Calculated properties

1. gaseous GaMe3(C2H4), name: (ethylene)trimethylgallium: binary-encounter-Bethe (BEB) theory on G0W0 levels//ωB97X-D3(BJ) (remark: not checked against measurements) electron-impact ionization rate constant (Maxwellian EEDF, T_e = 2 eV) 4.9e-16 m³/s, electron-impact ionization rate constant (Maxwellian EEDF, T_e = 3 eV) 3.9e-15 m³/s, electron-impact ionization rate constant (Maxwellian EEDF, T_e = 5 eV) 2.6e-14 m³/s, electron-impact ionization rate constant (Maxwellian EEDF, T_e = 10 eV) 1.3e-13 m³/s
2. gaseous MoO2Cl2(OH2), name: aquadichlorodioxomolybdenum: binary-encounter-Bethe (BEB) theory on G0W0 levels//ωB97X-D3(BJ) (remark: not checked against measurements) electron-impact ionization rate constant (Maxwellian EEDF, T_e = 2 eV) 2.1e-16 m³/s, electron-impact ionization rate constant (Maxwellian EEDF, T_e = 3 eV) 2.2e-15 m³/s, electron-impact ionization rate constant (Maxwellian EEDF, T_e = 5 eV) 1.7e-14 m³/s, electron-impact ionization rate constant (Maxwellian EEDF, T_e = 10 eV) 1e-13 m³/s
3. gaseous BClBr2, name: dibromochloroborane: binary-encounter-Bethe (BEB) theory on G0W0 levels//ωB97X-D3(BJ) (remark: not checked against measurements) electron-impact ionization rate constant (Maxwellian EEDF, T_e = 2 eV) 3e-16 m³/s, electron-impact ionization rate constant (Maxwellian EEDF, T_e = 3 eV) 2.8e-15 m³/s, electron-impact ionization rate constant (Maxwellian EEDF, T_e = 5 eV) 1.9e-14 m³/s, electron-impact ionization rate constant (Maxwellian EEDF, T_e = 10 eV) 9.9e-14 m³/s
4. gaseous SeCl(OiPr), name: chloro(isopropoxo)selenium: binary-encounter-Bethe (BEB) theory on G0W0 levels//ωB97X-D3(BJ) (remark: not checked against measurements) electron-impact ionization rate constant (Maxwellian EEDF, T_e = 2 eV) 4.8e-16 m³/s, electron-impact ionization rate constant (Maxwellian EEDF, T_e = 3 eV) 3.7e-15 m³/s, electron-impact ionization rate constant (Maxwellian EEDF, T_e = 5 eV) 2.4e-14 m³/s, electron-impact ionization rate constant (Maxwellian EEDF, T_e = 10 eV) 1.2e-13 m³/s
5. gaseous TiCl3(NEtMe), name: trichloro(ethylmethylamido)titanium: binary-encounter-Bethe (BEB) theory on G0W0 levels//ωB97X-D3(BJ) (remark: not checked against measurements) electron-impact ionization rate constant (Maxwellian EEDF, T_e = 2 eV) 4.6e-16 m³/s, electron-impact ionization rate constant (Maxwellian EEDF, T_e = 3 eV) 4.4e-15 m³/s, electron-impact ionization rate constant (Maxwellian EEDF, T_e = 5 eV) 3.1e-14 m³/s, electron-impact ionization rate constant (Maxwellian EEDF, T_e = 10 eV) 1.7e-13 m³/s
6. gaseous Ga(O2CH)3, name: tris(formato)gallium: binary-encounter-Bethe (BEB) theory on Hartree-Fock orbitals with an ωB97M-V threshold (remark: not checked against measurements) electron-impact ionization rate constant (Maxwellian EEDF, T_e = 2 eV) 1.2e-16 m³/s
7. gaseous OsI, name: osmium monoiodide: binary-encounter-Bethe (BEB) theory on G0W0 levels//ωB97X-D3(BJ) (remark: not checked against measurements) electron-impact ionization rate constant (Maxwellian EEDF, T_e = 2 eV) 1.2e-15 m³/s, electron-impact ionization rate constant (Maxwellian EEDF, T_e = 3 eV) 7.1e-15 m³/s, electron-impact ionization rate constant (Maxwellian EEDF, T_e = 5 eV) 3.4e-14 m³/s, electron-impact ionization rate constant (Maxwellian EEDF, T_e = 10 eV) 1.3e-13 m³/s